Compound  Space group  System  Method  Result
orthorhombic BaCaPb4  Pnma  -  r2SCAN+SOC  electronic density of states near the Fermi level (within about 0.4 eV) 0.466 states/eV per atom
PdNi6Cu2In3  P3m1  -  DFT-r2SCAN  electronic density of states near the Fermi level (within about 0.4 eV) 0.767 states/eV per atom
trigonal TaWS3Se  P3m1  -  optB86b-vdW  electronic density of states near the Fermi level (within about 0.4 eV) 0.348 states/eV per atom
triclinic SrCaIrAuIn4  P1  under biaxial strain of -1% in the (001) plane  DFT-r2SCAN  electronic density of states near the Fermi level (within about 0.4 eV) 0.430 states/eV per atom; elastic strain energy 1.385 meV/atom; average in-plane stress (tensile positive) -0.927 GPa